compound & symmetry & case & functional & remark & result \\
\hline
HgCdMgTe$_{3}$ & P-4m2 & manganese-for-cadmium substitution (Mn$_\text{Cd}$), site fraction 1/4 & r2SCAN0 & - & calculated max. energy gap near E$_{F}$ 2.138 eV; calculated gap between the highest occupied and lowest unoccupied levels 2.138 eV; M$_{tot}$ per cell 5 μ_B; maximum site-projected spin moment 4.542 μ_B \\
Ru$_{4}$Cr$_{3}$V & Im-3m & - & SevenNet-l3i5 (machine-learned potential) & - & Debye temperature (elastic) 318.8 K \\
orthorhombic barium metatitanate & - & erbium-for-titanium substitution (Er$_\text{Ti}$), site fraction 1/8 & MGGAC & - & M$_{tot}$ per cell 4 μ_B; maximum site-projected spin moment 3.305 μ_B \\
chalcopyrite SnMgAs$_{2}$ & - & - & PET-OMAD-S (machine-learned potential) & - & elastic stiffness constant C$_{44}$ 28.58 GPa; Hill-averaged Poisson ratio 0.316; longitudinal sound speed in the polycrystalline material 4.154 km s⁻¹; v$_{t}$ (polycrystal) 2.153 km s⁻¹; Debye temperature (elastic) 237.5 K \\
ReNb$_{8}$N$_{9}$ & Cm & two dopants in close proximity & HSEsol & doubtful: it includes the strain energy of another functional's geometry & binding energy E$_{b}$ of the defect pair (negative for attraction) 1.004 eV \\
Zn$_{3}$Mg$_{5}$O$_{8}$ & I4/mmm & aluminum-for-magnesium substitution (Al$_\text{Mg}$) (site 2 of 2), site fraction 1/10 & r2SCAN+D3(BJ)-ATM & doubtful & M$_{tot}$ per cell 0.194 μ_B; maximum site-projected spin moment 0.034 μ_B \\
MnLiNaI$_{4}$ & I-4 & - & PBE0-1/3 & - & G$_{H}$ 2.50 GPa; polycrystalline Young's modulus (Hill) 6.67 GPa; elastic stiffness constant C$_{11}$ 9.03 GPa; elastic stiffness constant C$_{12}$ 4.53 GPa; elastic stiffness constant C$_{13}$ 6.00 GPa; elastic stiffness constant C$_{33}$ 8.43 GPa \\
GaSc$_{5}$N$_{6}$ & Pmmm & oxygen-for-nitrogen substitution (O$_\text{N}$) (site 2 of 4), site fraction 1/24 & r2SCAN+D3(BJ)-ATM & - & ΔE$_{sub}$ -3.00 eV \\
Hf5TiN6 & P-6m2 & neutral Ti-on-Hf antisite (site 1 of 3), 48-atom cell & GGA-PBEsol & - & N(E) within ~0.4 eV of E$_{F}$ 0.265 states/eV per atom \\
GaInS$_{2}$Se (0 1 0) & Cm & film thickness 3.8 Å & GGA-PBEsol & - & electron affinity χ 3.89 eV \\
HgMg$_{4}$SeTe$_{4}$ & I-4 & - & r²SCAN & - & hole effective mass (harmonic mean over directions) 0.495 m_e; G$_{H}$ 14.58 GPa; polycrystalline Young's modulus (Hill) 39.03 GPa; elastic stiffness constant C$_{11}$ 56.23 GPa; elastic stiffness constant C$_{12}$ 30.38 GPa; elastic stiffness constant C$_{13}$ 34.63 GPa \\
Ni$_{2}$MgCa$_{2}$ & P4/mbm & - & GGA-PBEsol & - & N(E) within ~0.4 eV of E$_{F}$ 0.655 states/eV per atom \\
SnV$_{8}$ & I4/mmm & - & r2SCAN+SOC & doubtful: it includes the strain energy of another functional's geometry & formation energy from the elements -0.03 eV atom⁻¹ \\
Zn2BiSbO6 & R-3 & N substituting for O, 1 in 18 & DFT-LDA & doubtful & M$_{tot}$ per cell 0.362 μ_B; maximum site-projected spin moment 0.102 μ_B \\
GaZnHf$_{4}$ & P4/mcc & - & r2SCAN+SOC & - & N(E) within ~0.4 eV of E$_{F}$ 0.993 states/eV per atom \\
ZnCoZr & P-62m & - & GGA-PBEsol & - & calculated VBM–CBM gap 0.00 eV \\
In$_{2}$Ag$_{4}$Au$_{3}$ (1 0 0) & C2/m & film thickness 8.8 Å & HSEsol+SOC & - & E$_{vac}$ − E$_{F}$ 4.26 eV \\
Sr2Rh & - & (111) film, about 8 Å thick, with Na for the outermost Sr & HSE06+BSE & - & E$_{b}$^exc of the direct-exciton ground state 0.283 eV \\
AgLiCs$_{2}$Br$_{2}$Cl$_{2}$ & Pmm2 & - & r2SCAN+D3(BJ) & - & formation energy from the elements -1.78 eV atom⁻¹ \\
CaAgAuGeS2Se2 & C2 & - & PBEsol0 & - & calculated VBM–CBM gap 2.39 eV \\
MnPd3Pt2 & C2 & - & PET-OMat-S (machine-learned potential) & not the ground state & bulk modulus B$_{0}$ 120 GPa \\
Bi$_{2}$SnBa$_{2}$ & Immm & - & r2SCAN+SOC & - & cell volume per atom 38.5 Å³ per atom \\
MoTa$_{3}$ & - & (001)-oriented slab, film thickness ~11 Å, {332}-oriented with respect to the parent cubic axes, W in place of the outermost Ta & rMS-RPBEl & - & E$_{vac}$ − E$_{F}$ 4.14 eV \\
Ge$_{7}$Si & Pm & phosphorus-for-germanium substitution (P$_\text{Ge}$) (site 7 of 7), site fraction 1/28 & PBEsol+D3(BJ) & doubtful: it includes the strain energy of another functional's geometry & ΔE$_{sub}$ 0.41 eV \\